DFT results

Compound; Case; Theory; Remark; Initial-state Bader charge of Zr (no core hole) [e]; Bader charge on Zr in the core-hole state, including the charge of the hole [e]; Range of initial-state Zr 3d5/2 core-level shifts among like atoms (max − min) [eV]
bare (1̄11) surface of monoclinic ZrO₂; "surface Zr atom (bonded to 6 O, and to F of the adsorbate; 0.9 Å below the adsorbate-free surface's top heavy atom; one of 3 alike) beside reacted WF6 (split into F5W (on O and Zr) and F (on Zr)), θ = 0.75 nm⁻²"; r2SCAN on r2SCAN+rVV10 geometries; other products may be lower; 2.67; 2.73; 0.23